Simulation summary

When orthorhombic Mn2Fe2Pd3Ni (space group F222) is calculated with HSE06 (remark: doubtful: it includes the strain energy of another functional's geometry), the energy of mixing from Mn4Pd3Ni and Fe4Pd3Ni in the I4/mmm structure is 67.63 meV/atom.